crystal & symmetry & case & functional & result \\
\hline
Li7TaO6 & R3 & Ni substituting for Li (site 3 of 3), 7.14% Ni & RPBE+U & net spin moment of the cell 1 μB; largest spin moment on one atom 1.164 μB \\
Ti$_2$ZrHfO$_8$ & I-4m2, No. 119 & neutral titanium vacancy (V$_\text{Ti}$) (site 2 of 2), supercell size: 36 atoms & PW91 & net spin moment of the cell 4 μB; largest spin moment on one atom 0.761 μB \\
rhombohedral TiBaO$_3$ & - & oxygen-site nitrogen (N$_\text{O}$), 16.7% N doping & GGA-PBEsol & net spin moment of the cell 1 μB; largest spin moment on one atom 0.283 μB \\
InScSi$_2$O$_7$ & C2, No. 5 & neutral interstitial lithium (Li$_\text{i}$), supercell size: 33 atoms & GGA-PBE & net spin moment of the cell 0.926 μB \\